First-principles data

Within LAK on r2SCAN geometries, the 3C polytype of SiC (F-43m) in which oxygen substitutes for 1.56% of the silicon atoms (7.6×10²⁰ dopants per cm³) (periodic array of neutral dopants, at the undoped r2SCAN lattice, site symmetry mm2, no spin-orbit coupling) (remark: not checked against measurements) is found to have a calculated mean energy of the second-lowest majority-spin impurity band in the gap above the valence band edge of 0.60 eV, a calculated bottom of the second-lowest majority-spin impurity band in the gap above the valence band edge of 0.54 eV, a calculated maximum energy of the second-lowest majority-spin in-gap impurity band above the VBM of 0.74 eV, a filling fraction of the second-lowest in-gap impurity band in the majority-spin channel of 100 %, an O projection of the second majority-spin impurity band up from the bottom of the gap of 23 % and a percentage of the second-lowest-energy majority-spin dopant-induced gap band residing on atoms next to oxygen of 44 %.